1. I-modified H-Si(111) (originally one H on each top Si, 7.8 I/nm² in place of H), recoil ejection of I from the surface, kick along the outward normal to the I atom, which has 1 I-Si bond to the surface and is outermost, 1.15 nm² cell at 0 K: r²SCAN+rVV10 on r²SCAN geometries (remark: the same calculation in r2SCAN missed its lab check on differences between elements' cohesive energies) energy required to fully detach neutral I without re-optimisation of any atomic positions 2.63 eV
2. (110)-oriented molybdenum with 21.5 × 10¹⁴ fluorine atoms/cm² added to its bare surface, recoil ejection of F from the surface, kick along the outward normal to the F atom, which has 1 F-Mo bond to the surface and is outermost, 0.84 nm² cell at 0 K: r²SCAN+rVV10 on r²SCAN geometries (remark: the same calculation in r2SCAN missed its lab check on differences between elements' cohesive energies) energy required to fully detach neutral F without re-optimisation of any atomic positions 5.30 eV